V_Ge near the interface of SiO<sub>2</sub> on strain-relaxed Si<sub>0.25</sub>Ge<sub>0.75</sub>(001), 2.1 Å into the Si0.25Ge0.75 from interface 2, at a site bonded to 2 Ge + 2 Si; HISS (remark: one site in one model; the carrier is trapped on other atoms nearby; not converged with the cell's size; the same calculation in HSE06 missed its lab check); ε(0/-1) − E<sub>VBM</sub>, Si<sub>0.25</sub>Ge<sub>0.75</sub> 0.25 eV; ε(-1/-2) − E<sub>VBM</sub>, Si<sub>0.25</sub>Ge<sub>0.75</sub> 0.80 eV